At the GGA-PBEsol level, tetragonal FeLuNO (P4/mmm, No. 123) shows a longitudinal acoustic velocity (polycrystalline average) of 5.778 km s⁻¹, a shear sound speed (polycrystalline) of 3.349 km s⁻¹ and a Debye characteristic temperature from elastic data of 491.2 K.

According to GGA-PBEsol, monoclinic Cu2SrBa3As2O2 (Pm, No. 6) has a longitudinal acoustic velocity (polycrystalline average) of 4.024 km s⁻¹, a shear sound speed (polycrystalline) of 2.263 km s⁻¹ and a Debye characteristic temperature from elastic data of 263.7 K.

According to MACE-MPA-0 (machine-learned potential), triclinic In5As3PSb (P1, No. 1) has a longitudinal acoustic velocity (polycrystalline average) of 3.864 km s⁻¹, a shear sound speed (polycrystalline) of 1.972 km s⁻¹ and a Debye characteristic temperature from elastic data of 211.4 K.

According to HSE, Ta5Nb (R-3m) has a longitudinal acoustic velocity (polycrystalline average) of 4.399 km s⁻¹, a shear sound speed (polycrystalline) of 2.048 km s⁻¹ and a Debye characteristic temperature from elastic data of 259.5 K.